SrCdHf2O6 in Pmc21
functional: r2SCAN meta-GGA
ΔHf: -3.2 eV per atom

PbSnTa2S4 in P3m1
functional: r2SCAN+rVV10
cell volume per atom: 21 Å^3/atom

KIr8Ga6Bi2 in P4/mmm
functional: r2SCAN meta-GGA
calculated density: 13.25 g/cc
energy above the lowest-energy combination of other phases: 21 meV per atom
energy of cohesion: 5.03 eV per atom
N(EF): 0.21 per eV per atom

NbFeSi2 in Pbam
functional: r2SCAN meta-GGA
ΔHf: -0.5 eV per atom

Ba5MgSc2Mo2O15 in R-3m
functional: HSE06 hybrid DFT
ΔHf: -2.9 eV per atom

In8SiAs7HS31 in P1, no spin
functional: r2SCAN+rVV10
cell volume per atom: 25 Å^3/atom

CaPt8 in P-3m1
functional: a learned potential, on a structure that the potential relaxed and DFT didn't
mean atomic volume of the structure optimised with a machine-learned potential and not with DFT: 15.55 Å^3/atom
formation energy from a machine-learning potential on its own relaxed structure without DFT relaxation: -0.225 eV per atom
energy relative to competing phases from a machine-learning potential, on a geometry optimized with the potential but not with DFT: 77 meV per atom

In2GeTe in P-4m2
functional: r2SCAN+rVV10
ΔHf: -0.2 eV per atom

Ti2RuO6 in Cmmm
functional: r2SCAN meta-GGA
highest magnetic moment on any atom: 1.03 Bohr magnetons
volume magnetization μ0M: 0.00 T
unsigned degree of spin polarisation at EF: 46 %

ZnTi2O2(AsO4)2 in P21/c
functional: r2SCAN+rVV10
calculated density: 4.26 g/cc
energy above the lowest-energy combination of other phases: 33 meV per atom
energy of cohesion: 5.26 eV per atom

KTi3C2O2 in R-3m
functional: r2SCAN meta-GGA
specific surface energy of the easiest face in its most favourable termination: 0.57 J/m2
work function Φ for the most stable facet and termination: 2.62 eV

LiTi5O4 in P63/mmc
functional: r2SCAN+rVV10
magnetic moment: 0.0 μB/atom

RhPdCu2ZnAl3 in R3m
functional: HSEsol
calculated bandgap energy: 0.0 eV

Li3Pr2(BO3)3 in P21/c, H at an interstitial site
functional: r2SCAN meta-GGA
remark: 4f moments left out
binding energy (BE) of one additional H atom: -2.66 eV
ΔV_rel(H_i): 3.5 Å³
net spin moment change of the simulation cell after inserting one hydrogen atom: 1 Bohr magnetons

AlB2-type calcium diboride, face: (0 0 1)
functional: r2SCAN+rVV10
remark: with most of the surface rearranged
contribution of {0001} to the surface area of the equilibrium crystal shape (ECS): 0.0 %

Pt2AsP3 in R-3
functional: r2SCAN+rVV10
modulus of rigidity: 124 GPa
E: 304 GPa